DFT results

At the r2SCAN+rVV10 level, Ca2 Se3 Y1 (space group Immm) shows a L* value of 32, an a* of -3, a b* of -17 and a C* of 18.
At the DFT-r2SCAN level, Hf1 Ni1 Y1 (space group P4/nmm) shows a L* value of 74, an a* of 4, a b* of 0.00 and a C* of 4.
According to DFT-r2SCAN, ScZrPTe (space group R3m) has a L* value of 68, an a* of 1, a b* of 0.00 and a C* of 1.
According to DFT-r2SCAN, Au3 Ba2 Ge1 In4 (space group P-4m2) has a L* value of 81, an a* of 2, a b* of 5 and a C* of 5.
According to DFT-r2SCAN, Au1 Ca2 Ge1 Si2 (space group Fmmm) has a L* value of 72, an a* of -1, a b* of -3 and a C* of 4.
According to DFT-r2SCAN, Ge2 Ni2 Yb1 (space group I4/mmm) has a L* value of 70, an a* of 7, a b* of 4 and a C* of 8.
At the DFT-r2SCAN level, As1 Rh1 Zr1 (space group Pnma) shows a L* value of 76, an a* of 1, a b* of 1 and a C* of 1.
According to DFT-r2SCAN, Co2 Sc1 Zr1 (space group P4/mmm) has a L* value of 75, an a* of -1, a b* of -3 and a C* of 4.
At the DFT-r2SCAN level, Pt2 Rh2 Zr7 (space group Imm2) shows a L* value of 79, an a* of 1, a b* of 4 and a C* of 5.
At the DFT-r2SCAN level, Au4 Ge2 Sr1 (space group C2/m) shows a L* value of 80, an a* of -1, a b* of 2 and a C* of 2.
At the DFT-r2SCAN level, Au1 Ca1 Pd1 Y1 (space group F-43m) shows a L* value of 77, an a* of 2, a b* of 21 and a C* of 21.
At the DFT-r2SCAN level, Ag1 Ba1 Ge1 (space group Imm2) shows a L* value of 76, an a* of 0.00, a b* of -2 and a C* of 2.
At the DFT-r2SCAN level, As5 Sc4 Ti1 (space group I4/m) shows a L* value of 72, an a* of -1, a b* of 1 and a C* of 1.
According to DFT-r2SCAN, Ru1 Sn4 Zn1 (space group I4/mcm) has a L* value of 82, an a* of -2, a b* of 1 and a C* of 2.
According to DFT-r2SCAN, Pt2 Sn1 Ti1 (space group Cmcm) has a L* value of 78, an a* of 1, a b* of 0.00 and a C* of 1.
According to r2SCAN+rVV10, K3Ag2PbCl9 (space group P-3m1) has a L* value of 32, an a* of 39, a b* of 20 and a C* of 44.
According to DFT-r2SCAN, Rh2CuAl8 (space group C2/m) has a L* value of 79, an a* of 1, a b* of -1 and a C* of 1.
According to DFT-r2SCAN, As2 Ta5 W1 (space group Immm) has a L* value of 78, an a* of 1, a b* of 4 and a C* of 4.
At the DFT-r2SCAN level, Ba1 Cu1 P2 Zn1 (space group C2/m) shows a L* value of 62, an a* of 2, a b* of -4 and a C* of 4.
At the DFT-r2SCAN level, Hf4 Ir1 Ru3 (space group I4/mmm) shows a L* value of 74, an a* of 3, a b* of 3 and a C* of 4.
At the DFT-r2SCAN level, ordered RhSn0.5Ge0.5 (space group Pmmn) shows a L* value of 78, an a* of 1, a b* of 5 and a C* of 5.
According to DFT-r2SCAN, Ba3Pd4P4 (space group C2/m) has a L* value of 64, an a* of 5, a b* of 6 and a C* of 8.
At the DFT-r2SCAN level, As1 Ga1 Rh4 (space group Pmc21) shows a L* value of 81, an a* of 1, a b* of 3 and a C* of 3.
According to r2SCAN+rVV10, Bi4 In1 Te7 (space group P-3m1) has a L* value of 84, an a* of -2, a b* of -6 and a C* of 7.
At the DFT-r2SCAN level, SrCaCu2Si2 (space group P-3m1) shows a L* value of 85, an a* of -4, a b* of 4 and a C* of 6.
At the DFT-r2SCAN level, Y2Rh3CuGa4 (space group P-4m2) shows a L* value of 77, an a* of 8, a b* of -1 and a C* of 8.
According to DFT-r2SCAN, Ag1 Al4 Pd3 Sr2 (space group P-4m2) has a L* value of 88, an a* of -2, a b* of 7 and a C* of 7.
According to DFT-r2SCAN, Ca2 Cu2 Zn1 (space group C2/c) has a L* value of 88, an a* of -4, a b* of 8 and a C* of 9.
According to DFT-r2SCAN, K2Mg5Pb3 (space group I4/mmm) has a L* value of 79, an a* of 0.00, a b* of -2 and a C* of 2.
At the DFT-r2SCAN level, Mo6 Ta5 Zr1 (space group Immm) shows a L* value of 76, an a* of 2, a b* of 2 and a C* of 3.
According to DFT-r2SCAN, Ni3 Si3 Y1 (space group I4/mmm) has a L* value of 71, an a* of 2, a b* of 3 and a C* of 3.
At the DFT-r2SCAN level, In1 Rh1 Sn2 (space group Cmcm) shows a L* value of 81, an a* of 0.00, a b* of 2 and a C* of 2.